First-principles data

* gas-phase dissociative ionization e⁻ + RuCpCl → RuCp⁺ + Cl + 2 e⁻: ωB97M-V//ωB97X-D3(BJ) (remark: not checked against measurements) reaction threshold energy from thermochemistry at 0 K 10.58 eV
* gas-phase DEA reaction NO3 + e⁻ → NO2⁻ + O, parent molecule: the neutral radical of the nitrato ligand: ωB97M-V//ωB97X-D3(BJ) (remark: not checked against measurements) reaction threshold energy from thermochemistry at 0 K -0.21 eV
* gas-phase dissociative ionization e⁻ + Ga(NMe2)2 → Ga(NMe2)⁺ + NMe2 + 2 e⁻: r2SCAN-D4//ωB97X-D3(BJ) (remark: not checked against measurements) reaction threshold energy from thermochemistry at 0 K 8.36 eV
* the gas-phase dissociative electron attachment e⁻ + SnMe(NH2) → SnMe⁻ + NH2: r2SCAN-D4//ωB97X-D3(BJ) (remark: not checked against measurements) reaction threshold energy from thermochemistry at 0 K 2.08 eV
* H⁻ production by DEA to gas-phase HfH2F with HfHF as the neutral fragment: PBE0-D3(BJ)//ωB97X-D3(BJ) (remark: not checked against measurements; a structure keeps a stray imaginary mode) reaction threshold energy from thermochemistry at 0 K 2.58 eV
* gas-phase dissociative electron attachment e⁻ + MoCl5(OMe2) → MoCl5⁻ + Me2O: ωB97M-V//ωB97X-D3(BJ) (remark: not checked against measurements) reaction threshold energy from thermochemistry at 0 K -3.73 eV
* the gas-phase dissociative ionization e⁻ + CH2ClCH2Cl → CH2ClCHCl⁺ + H + 2 e⁻, parent molecule: 1,2-dichloroethane: PBE0-D3(BJ)//ωB97X-D3(BJ) reaction threshold energy from thermochemistry at 0 K 12.11 eV
* electron-impact ion-pair formation from gas-phase HfF2(NH2) yielding HfF2⁺ and NH2⁻: ωB97M-V//ωB97X-D3(BJ) (remark: not checked against measurements) reaction threshold energy from thermochemistry at 0 K 11.42 eV
* gas-phase DI process e⁻ + Mo(CO)(PH3) → 2e⁻ + Mo(CO)⁺ + PH3: CCSD(T)//ωB97X-D3(BJ) (remark: not checked against measurements; some of this molecule's thresholds have a large triples correction; a ground state's spin is unsure; the neutral has a lower form) reaction threshold energy from thermochemistry at 0 K 7.46 eV
* F⁻ production by DEA to gas-phase PH2F with PH2 as the neutral fragment: ωB97M-V//ωB97X-D3(BJ) (remark: not checked against measurements) reaction threshold energy from thermochemistry at 0 K 1.46 eV
* dissociative (e,2e) reaction of gas-phase TaH2 leading to neutral TaH and the H⁺ ion: ωB97M-V//ωB97X-D3(BJ) (remark: not checked against measurements; a ground state's spin is unsure) reaction threshold energy from thermochemistry at 0 K 16.17 eV
* gas-phase dissociative ionization e⁻ + Cu(acac) → Cu⁺ + acac + 2 e⁻, acac: acetylacetonato: r2SCAN-D4//ωB97X-D3(BJ) (remark: not checked against measurements) reaction threshold energy from thermochemistry at 0 K 11.75 eV
* gas-phase dissociative electron attachment e⁻ + Hf(NMe2)2 → Hf(NMe2) + NMe2⁻: PBE0-D3(BJ)//ωB97X-D3(BJ) (remark: not checked against measurements) reaction threshold energy from thermochemistry at 0 K 3.42 eV
* gas-phase ion-pair dissociation e⁻ + Nb(O)H → NbH⁺ + O⁻ + e⁻: B2GP-PLYP-D3(BJ)//ωB97X-D3(BJ) (remark: not checked against measurements) reaction threshold energy from thermochemistry at 0 K 13.40 eV
* gas-phase dissociative ionization e⁻ + Hf(CF3)(OMe)3 → Hf(CF3)(OMe)2⁺ (rearranged) + OCH3 + 2 e⁻: PBE0-D3(BJ)//ωB97X-D3(BJ) (remark: not checked against measurements) reaction threshold energy from thermochemistry at 0 K 10.18 eV
* gas-phase electron–MoF3(NH2) collision process yielding the MoF2(NH2)⁺ fragment ion, a neutral F atom and 2 free electrons: ωB97M-V//ωB97X-D3(BJ) (remark: not checked against measurements) reaction threshold energy from thermochemistry at 0 K 12.99 eV
* gas-phase ion-pair formation e⁻ + Zr(MeCp)2(OMe) → Zr(MeCp)(OMe)⁺ + MeCp⁻ + e⁻: B2GP-PLYP-D3(BJ)//ωB97X-D3(BJ) (remark: not checked against measurements) reaction threshold energy from thermochemistry at 0 K 8.52 eV
* gas-phase dissociative ionization e⁻ + MgH(NEtMe) → Mg(NEtMe) + H⁺ + 2 e⁻: CCSD(T)//ωB97X-D3(BJ) (remark: not checked against measurements) reaction threshold energy from thermochemistry at 0 K 16.60 eV
* gas-phase dissociative electron attachment e⁻ + ZrF(NMe2)2 → ZrF(NMe2)⁻ + NMe2: B2GP-PLYP-D3(BJ)//ωB97X-D3(BJ) (remark: not checked against measurements) reaction threshold energy from thermochemistry at 0 K 3.48 eV
* gas-phase electron–GeH(NH2)3 collision process yielding the Ge(NH2)3⁺ fragment ion, a neutral H atom and 2 free electrons: PBE0-D3(BJ)//ωB97X-D3(BJ) (remark: not checked against measurements) reaction threshold energy from thermochemistry at 0 K 9.35 eV
* gas-phase ion-pair formation e⁻ + CNMe → CH2NC⁺ + H⁻ + e⁻, parent molecule: methyl isocyanide: PBE0-D3(BJ)//ωB97X-D3(BJ) (remark: not checked against measurements) reaction threshold energy from thermochemistry at 0 K 12.80 eV
* gas-phase electron–ICl3 collision process yielding the ICl2⁺ fragment ion, a neutral Cl atom and 2 free electrons: PBE0-D3(BJ)//ωB97X-D3(BJ) (remark: not checked against measurements) reaction threshold energy from thermochemistry at 0 K 10.66 eV
* gas-phase ion-pair formation e⁻ + GeCp2 → GeCp⁺ + Cp⁻ + e⁻: PBE0-D3(BJ)//ωB97X-D3(BJ) (remark: not checked against measurements) reaction threshold energy from thermochemistry at 0 K 6.07 eV
* the gas-phase ion-pair formation e⁻ + SiMe3(OPh) → SiMe3⁺ + OPh⁻ + e⁻: r2SCAN-D4//ωB97X-D3(BJ) (remark: not checked against measurements) reaction threshold energy from thermochemistry at 0 K 8.17 eV